Simulation summary

Crystal; Space group; Method; Ta 5d contribution to N(EF) in states per eV per Ta atom; Fe 3d contribution to N(EF) in states per eV per Fe atom; Ga 4s contribution to N(EF) in states per eV per Ga atom; Ga 4p contribution to N(EF) in states per eV per Ga atom
GaFe8Ta3; No. 156; DFT-r2SCAN; 0.69; 0.48; 0.017; 0.24